DFT results

| formula | theory | remark | result |
|---|---|---|---|
| amorphous Hf75Si25 oxynitride with 16% N | r2SCAN+rVV10 | a learned potential made the glass | harmonic heat capacity (100 K) 0.123 J/(g K); harmonic heat capacity (150 K) 0.183 J/(g K); harmonic heat capacity (200 K) 0.232 J/(g K); harmonic heat capacity (250 K) 0.269 J/(g K); harmonic heat capacity (300 K) 0.298 J/(g K); harmonic heat capacity (400 K) 0.338 J/(g K) |
| (La₂O₃)₀.₃₄₂(ZrO₂)₀.₅₆₄(GeO₂)₀.₀₉₄ glass | r2SCAN+rVV10 | a learned potential made the glass | harmonic heat capacity (500 K) 0.441 J/(g K); harmonic heat capacity (600 K) 0.452 J/(g K) |